Relaxed structures from a DFT study of a free-standing (101) film of 5 cation layers cut from tetragonal (P42/nmc) HfO2; indexed on a 3.6 × 3.6 × 5.2 Å cell, with 5 H2O taken up on each face per 45 Å² cell

They can include metastable forms, forms that only their symmetry keeps from distorting, and reference structures, such as a clean host or a free molecule. Many lattices were held, and may come from another functional. Learned potentials proposed many of the starting structures, and made any amorphous part.

A film (20 H, 20 Hf and 50 O atoms), relaxed in r2SCAN+rVV10:
90
Lattice="7.1306 0 0 3.5653 6.2695 0 0 0 35.1" pbc="T T F"
H 5.852 4.884 7.023
O 5.643 5.171 7.916
H 6.284 4.692 8.487
H 2.112 1.034 8.73
H 4.214 4.385 8.681
H 2.998 3.388 9.112
H 7.879 2.777 9.201
O 2.1 1.814 9.302
O 3.489 4.215 9.317
H 4.272 1.868 9.404
H 6.307 2.661 9.394
O 7.058 3.308 9.412
H 6.852 0.173 9.685
O 5.066 1.404 9.698
H 3.818 0.052 9.946
O 6.696 5.933 10.522
O 7.161 0.236 10.596
O 9.079 3.506 11.213
Hf 1.883 1.349 11.382
O 5.333 3.557 11.451
Hf 7.278 4.284 11.681
Hf 3.631 4.609 11.663
Hf 5.473 1.46 11.77
O 7.311 2.169 12.302
O 3.557 1.767 12.35
O 8.895 5.759 12.39
O 5.052 5.945 12.569
O 3.434 4.22 13.646
O 7.085 4.38 13.675
O 5.44 1.617 13.98
O 1.807 1.585 14.328
Hf 8.949 5.588 14.531
Hf 3.63 2.415 14.61
Hf 5.38 5.691 14.595
Hf 7.192 2.508 14.664
O 7.104 0.109 15.207
O 3.649 0.175 15.197
O 5.326 3.767 15.451
O 8.815 3.816 15.508
O 3.559 2.333 16.659
O 7.111 2.297 16.676
O 5.351 5.899 16.932
O 8.932 5.88 17.03
Hf 5.335 3.623 17.515
Hf 7.14 0.448 17.586
Hf 3.58 0.45 17.55
Hf 8.895 3.621 17.551
O 7.108 4.461 18.071
O 3.558 4.442 18.17
O 1.785 1.738 18.442
O 5.364 1.774 18.426
O 3.659 0.255 19.594
O 7.149 0.305 19.651
O 8.825 3.896 19.904
O 5.371 3.963 19.895
Hf 5.283 1.563 20.438
Hf 1.714 1.656 20.491
Hf 3.529 4.649 20.506
Hf 7.091 4.753 20.571
O 3.537 2.486 20.772
O 7.034 2.455 21.122
O 8.955 5.96 21.426
O 5.477 6.121 21.456
O 3.858 4.395 22.532
O 7.145 4.582 22.712
O 5.163 1.902 22.798
O 1.787 2.305 22.751
Hf 7.001 2.611 23.331
Hf 5.279 5.731 23.438
Hf 8.761 6.057 23.42
O 7.142 0.514 23.65
Hf 3.461 2.722 23.72
O 3.395 0.566 23.889
O 5.313 3.835 24.505
O 9.345 4.41 24.58
H 8.658 4.02 25.155
O 7.41 2.668 25.403
H 5.623 3.898 25.416
O 5.417 0.766 25.688
H 6.168 1.413 25.707
H 8.204 2.205 25.698
O 3.244 2.258 25.8
O 5.42 6.126 25.785
H 4.595 1.296 25.9
H 2.345 0.683 25.99
H 3.231 3.038 26.372
H 4.695 5.956 26.42
H 9.756 5.649 26.612
O 3.265 5.172 27.185
H 10.187 5.461 28.077

A film (20 H, 20 Hf and 50 O atoms), relaxed in r2SCAN+rVV10:
90
Lattice="7.1306 0 0 3.5653 6.2695 0 0 0 33.9" pbc="T T F"
H 6.147 4.838 6.993
O 5.539 5.37 7.515
H 2.103 1.125 8.064
H 4.186 4.431 8.113
H 5.984 5.41 8.403
H 2.983 3.388 8.529
H 7.906 2.751 8.65
O 2.123 1.846 8.709
H 4.252 1.849 8.809
H 6.322 2.693 8.788
O 3.47 4.215 8.751
O 7.094 3.293 8.874
H 6.852 0.201 9.077
O 5.021 1.355 9.125
H 3.865 0.097 9.418
O 6.681 5.908 9.872
O 7.178 0.252 9.984
O 9.094 3.487 10.648
Hf 1.879 1.353 10.786
O 5.327 3.556 10.853
Hf 7.287 4.268 11.071
Hf 3.629 4.624 11.054
Hf 5.478 1.469 11.176
O 7.316 2.171 11.718
O 3.558 1.718 11.759
O 8.892 5.757 11.764
O 5.038 5.951 11.973
O 3.42 4.206 13.037
O 7.083 4.386 13.066
O 5.445 1.612 13.379
O 1.806 1.585 13.743
Hf 8.95 5.584 13.916
Hf 3.634 2.41 14.01
Hf 5.384 5.695 14
Hf 7.193 2.517 14.065
O 7.101 0.095 14.608
O 3.656 0.174 14.601
O 5.327 3.767 14.847
O 8.801 3.826 14.912
O 3.555 2.336 16.057
O 7.107 2.294 16.076
O 5.352 5.903 16.329
O 8.934 5.88 16.447
Hf 5.335 3.625 16.915
Hf 7.141 0.448 16.989
Hf 3.581 0.452 16.953
Hf 8.895 3.627 16.955
O 7.105 4.462 17.468
O 3.561 4.442 17.574
O 1.785 1.741 17.845
O 5.359 1.78 17.828
O 3.661 0.254 18.997
O 7.145 0.308 19.055
O 8.822 3.903 19.303
O 5.373 3.972 19.302
Hf 5.281 1.562 19.84
Hf 1.713 1.661 19.894
Hf 3.528 4.652 19.909
Hf 7.091 4.758 19.983
O 3.537 2.491 20.166
O 7.032 2.46 20.523
O 8.954 5.961 20.836
O 5.478 6.131 20.866
O 3.863 4.393 21.936
O 1.785 2.35 22.146
O 7.146 4.585 22.136
O 5.158 1.904 22.186
Hf 6.996 2.604 22.726
Hf 8.753 6.073 22.832
Hf 5.278 5.718 22.85
O 7.145 0.517 23.051
Hf 3.463 2.718 23.12
O 3.38 0.583 23.255
O 5.296 3.821 23.92
O 9.353 4.434 24.032
H 8.604 3.976 24.487
O 7.452 2.718 24.778
H 5.623 3.872 24.827
O 5.38 0.783 25.029
H 6.151 1.384 25.114
H 8.221 2.224 25.094
O 3.218 2.226 25.196
O 5.437 6.126 25.152
H 4.568 1.323 25.255
H 2.359 0.683 25.374
H 2.923 4.934 25.5
H 3.237 2.947 25.84
H 4.721 5.91 25.789
O 3.368 4.977 26.387
H 9.892 5.513 26.907

A film (20 H, 20 Hf and 50 O atoms), relaxed in r2SCAN+rVV10:
90
Lattice="7.1306 0 0 3.5653 6.2695 0 0 0 34.3" pbc="T T F"
H 6.303 4.755 6.989
O 5.586 5.374 7.174
H 4.871 4.8 7.529
H 1.909 0.966 7.868
H 2.965 3.496 8.4
O 1.922 1.687 8.513
H 6.312 2.732 8.519
H 7.886 2.69 8.46
H 4.352 0.964 8.605
O 7.093 3.309 8.639
O 3.856 3.849 8.585
H 4.352 2.962 8.71
H 6.285 5.606 8.845
H 6.924 0.176 8.87
O 5.007 1.58 8.953
O 6.615 5.837 9.736
O 7.149 0.135 9.804
O 2.007 3.408 10.332
Hf 1.882 1.26 10.59
O 5.351 3.482 10.826
Hf 7.35 4.207 10.85
Hf 3.636 4.523 10.929
Hf 5.52 1.386 11.003
O 7.369 2.158 11.514
O 8.888 5.668 11.506
O 3.558 1.552 11.619
O 4.862 5.934 11.911
O 3.121 3.968 12.816
O 7.101 4.445 12.839
O 5.569 1.434 13.159
Hf 8.968 5.489 13.68
O 1.768 1.561 13.767
Hf 3.738 2.281 13.803
Hf 7.18 2.594 13.9
Hf 5.479 5.711 13.896
O 3.772 0.222 14.464
O 5.307 3.704 14.482
O 3.544 5.932 14.609
O 8.437 3.935 14.929
O 6.652 2.01 15.77
O 3.503 2.48 15.816
O 5.547 5.764 16.115
Hf 5.387 3.546 16.636
O 8.886 5.873 16.671
Hf 7.284 0.322 16.765
Hf 3.602 0.629 16.857
Hf 9.022 3.757 16.913
O 3.75 4.525 17.437
O 1.707 1.747 17.481
O 7.084 4.011 17.57
O 4.892 1.972 17.878
O 3.164 0.096 18.761
O 7.033 0.442 18.802
O 9.06 3.869 19.115
Hf 1.805 1.603 19.594
O 5.287 3.923 19.618
Hf 7.212 4.633 19.815
Hf 3.568 4.914 19.845
Hf 5.408 1.781 19.859
O 7.256 2.525 20.267
O 3.483 2.207 20.508
O 8.799 6.078 20.57
O 5.037 6.235 20.778
O 3.272 4.53 21.849
O 7.048 4.585 21.871
O 5.425 2.064 22.085
O 1.712 2.057 22.46
Hf 3.602 2.716 22.746
Hf 8.889 5.947 22.658
Hf 5.329 6.11 22.745
Hf 7.099 2.804 23.024
O 3.587 0.595 23.058
O 7.05 0.523 23.203
O 5.224 4.175 23.709
O 8.609 4.267 23.893
H 5.138 4.134 24.676
O 3.512 2.41 24.848
H 8.593 4.542 24.816
O 6.956 2.37 25.04
O 1.811 0.527 25.091
H 2.516 1.264 25.087
O 5.252 0.311 25.16
H 4.495 0.929 25.2
H 5.994 0.962 25.207
H 0.987 1.062 25.207
H 3.45 3.143 25.465
H 6.723 3.047 25.688
H 5.539 5.471 26.12
O 5.564 4.537 26.452
H 5.138 4.54 27.311

A film (20 H, 20 Hf and 50 O atoms), relaxed in r2SCAN+rVV10:
90
Lattice="7.1306 0 0 3.5653 6.2695 0 0 0 34.5" pbc="T T F"
H 3.775 5.811 6.998
O 3.347 5.815 7.856
H 3.372 4.882 8.191
H 5.744 1.037 8.626
H 1.864 0.949 8.837
H 4.352 3.017 9.107
H 6.471 3.129 9.111
H 7.97 3.152 9.12
H 2.823 2.826 9.22
O 3.531 3.558 9.22
O 7.215 3.775 9.161
O 5.509 1.713 9.274
O 1.821 1.679 9.459
H 7.426 5.827 9.499
H 3.762 6.216 9.634
O 7.413 6.093 10.425
O 3.678 6.178 10.601
O 5.419 3.558 11.113
Hf 5.37 1.281 11.292
O 8.884 3.489 11.254
Hf 1.739 1.366 11.562
Hf 3.575 4.245 11.569
Hf 7.146 4.406 11.653
O 3.626 2.029 11.857
O 7.048 2.017 12.225
O 8.985 5.768 12.44
O 5.626 5.82 12.462
O 3.862 4.121 13.536
O 7.235 4.274 13.74
O 1.855 1.87 13.806
O 5.213 1.559 14.042
Hf 7.061 2.302 14.452
Hf 5.334 5.442 14.467
Hf 8.822 5.718 14.497
O 7.18 0.16 14.7
Hf 3.532 2.479 14.716
O 3.411 0.212 15.196
O 5.436 3.642 15.507
O 9.301 3.985 15.55
O 7.574 2.115 16.434
O 5.383 0.066 16.745
O 3.631 2.335 16.828
O 5.155 5.829 16.873
Hf 3.446 0.327 17.4
Hf 8.867 3.456 17.457
Hf 5.186 3.76 17.543
O 7.147 4.48 17.642
Hf 7.082 0.537 17.67
O 3.361 4.587 18.193
O 1.835 1.604 18.493
O 5.811 2.07 18.534
O 4.019 0.15 19.391
O 5.36 4.41 19.708
O 7.157 0.377 19.82
O 8.697 3.864 19.843
Hf 5.289 1.491 20.408
Hf 3.423 4.643 20.41
Hf 1.606 1.792 20.509
O 3.568 2.524 20.547
Hf 7.063 4.861 20.638
O 6.911 2.645 21.141
O 2.194 0.098 21.503
O 8.939 5.904 21.47
O 4.017 4.428 22.413
O 5.111 1.925 22.742
O 1.776 2.537 22.676
O 7.142 4.679 22.827
Hf 6.952 2.674 23.301
Hf 5.289 5.788 23.414
Hf 8.698 6.162 23.45
O 7.146 0.591 23.555
Hf 3.459 2.81 23.687
O 3.342 0.703 23.907
O 5.285 3.859 24.497
O 9.411 4.539 24.604
H 8.655 4.048 25.019
O 7.497 2.795 25.332
H 5.593 3.916 25.409
O 5.392 0.897 25.6
H 6.175 1.48 25.7
H 8.274 2.317 25.654
O 5.397 6.174 25.725
H 4.579 1.444 25.827
O 3.225 2.328 25.785
H 2.336 0.718 25.944
H 2.914 5.019 26.098
H 3.246 3.049 26.428
H 4.687 5.967 26.374
O 3.342 5.068 26.993
H 9.86 5.608 27.502

A film (20 H, 20 Hf and 50 O atoms), relaxed in r2SCAN+rVV10:
90
Lattice="7.1306 0 0 3.5653 6.2695 0 0 0 34.2" pbc="T T F"
H 4.458 4.718 7.002
O 5.176 5.341 7.171
H 5.894 4.772 7.528
H 1.732 0.937 7.87
H 7.806 3.482 8.411
O 1.721 1.657 8.515
H 2.887 2.66 8.463
H 4.462 2.703 8.524
H 6.425 0.946 8.605
O 3.681 3.28 8.644
O 6.913 3.829 8.595
H 6.42 2.94 8.719
H 4.491 5.579 8.849
H 3.85 0.154 8.875
O 5.769 1.558 8.959
O 4.165 5.807 9.743
O 3.626 0.114 9.809
O 8.764 3.379 10.332
Hf 1.761 1.233 10.594
O 5.424 3.454 10.837
Hf 3.421 4.181 10.854
Hf 7.137 4.499 10.935
Hf 5.25 1.358 11.008
O 3.4 2.135 11.522
O 9.017 5.639 11.504
O 7.216 1.519 11.627
O 5.921 5.911 11.919
O 7.666 3.934 12.817
O 3.674 4.428 12.843
O 5.199 1.4 13.158
Hf 8.938 5.459 13.683
O 1.877 1.531 13.788
Hf 7.029 2.253 13.798
Hf 3.594 2.572 13.905
Hf 5.288 5.684 13.906
O 6.991 0.206 14.482
O 5.469 3.672 14.467
O 7.234 5.886 14.621
O 2.358 3.916 14.942
O 4.161 1.965 15.761
O 7.268 2.481 15.813
O 5.213 5.71 16.1
Hf 5.392 3.512 16.629
O 9.029 5.838 16.743
Hf 3.473 0.299 16.763
Hf 7.187 0.615 16.863
Hf 8.845 3.714 16.922
O 1.936 1.708 17.438
O 6.996 4.528 17.461
O 3.688 3.921 17.587
O 5.944 1.96 17.901
O 0.64 0.005 18.724
O 3.71 0.506 18.791
O 8.787 3.739 19.075
Hf 1.851 1.538 19.631
O 5.492 3.887 19.712
Hf 3.503 4.596 19.707
Hf 7.207 4.922 19.841
Hf 5.301 1.773 19.865
O 9.12 6.025 20.328
O 3.469 2.573 20.376
O 7.266 1.982 20.571
O 5.977 6.26 20.918
O 7.857 4.326 21.695
O 3.702 4.814 21.755
O 5.192 1.718 22.046
Hf 9.071 5.886 22.458
O 2.032 1.941 22.696
Hf 7.101 2.636 22.696
Hf 3.737 3.012 22.876
Hf 5.354 6.045 22.892
O 7.094 0.609 23.24
O 5.628 4.025 23.191
O 7.363 6.187 23.626
O 9.63 4.459 23.956
H 3.884 0.658 24.286
H 8.879 3.966 24.389
O 4.143 2.221 24.7
O 7.616 2.947 24.713
H 8.171 2.236 25.061
O 5.164 6.189 25.122
H 4.536 2.777 25.391
H 9.584 5.655 25.43
H 0.677 0.061 25.466
H 5.523 5.408 25.624
H 5.731 0.868 25.699
H 6.577 3.531 25.719
O 6.218 0.11 26.053
O 5.827 3.907 26.286
H 6.126 3.868 27.198
